* Hf1 S4 Sr2 in Pbam, orthorhombic, Te substitutional on S (TeS) (next to 2 Hf), 1 of 16 replaced: DFT-HSE06 (remark: doubtful: it includes the strain energy of another functional's geometry) energy of substitution 1.06 eV
* N1 Zr4 in Cmce, orthorhombic: DFT-HSE06 calculated E$_{gap}$ 0.00 eV